Calculated properties

AgMo3O6(PO4)2(100) surface in P21/m, No. 11, top layer Ag, then O by r2SCAN+U -> Δz of surface Ag (positive away from the slab center) -0.58 angstrom
SrAl4O7 in C2/c, (110) surface, ending in AlO over O by DFT (r2SCAN) -> Δz of surface Al (positive away from the slab center) -0.41 angstrom, Δz of surface O (positive away from the slab center) 0.04 angstrom
B2 ScPt in Pm-3m, (110) surface, ending in ScPt over ScPt by DFT (r2SCAN) -> Δz of surface Pt (positive away from the slab center) -0.23 angstrom, Δz of surface Sc (positive away from the slab center) 0.02 angstrom
Cu2CoSnSe4 in I-42m, (001) surface, ending in half a plane of Cu over 2 Se by DFT (r2SCAN) -> Δz of surface Cu (positive away from the slab center) -1.22 angstrom
bodieite (Bi2(SO4)(TeO3)2), (100) face, top layer O, then O and Bi by DFT (r2SCAN) -> Δz of surface O (positive away from the slab center) 0.09 angstrom
Sr2V3O8 in C2/m, (100) surface, ending in Sr over 4 O by r2SCAN+U (remark: The ionisation energy lies outside the usual range, so it may be wrong) -> Δz of surface Sr (positive away from the slab center) -0.36 angstrom
Ba6SnNb4O18 in R-3m, (0001) surface, ending in Ba over 3 O by DFT (r2SCAN) -> Δz of surface Ba (positive away from the slab center) -0.24 angstrom
CrB-type PrNi(010) surface, top layer Pr, then Ni by DFT (r2SCAN) -> Δz of surface Pr (positive away from the slab center) 0.04 angstrom
Ni2NbSn in Fm-3m, (100) surface, ending in half a plane of NbSn over 2 Ni by DFT (r2SCAN) -> Δz of surface Nb (positive away from the slab center) -0.11 angstrom, Δz of surface Sn (positive away from the slab center) -0.05 angstrom
RuAl2 in I4/mmm, (001) surface, ending in Al over Ru by DFT (r2SCAN) -> Δz of surface Al (positive away from the slab center) -0.07 angstrom
SiNF(010) surface in Pmn21, No. 31, top layer F, then Si by r2SCAN+rVV10 -> Δz of surface F (positive away from the slab center) 0.02 angstrom
YRu2Ge2(103) surface in I4/mmm, No. 139, top layer Ru, then Ge by DFT (r2SCAN) -> Δz of surface Ru (positive away from the slab center) -0.14 angstrom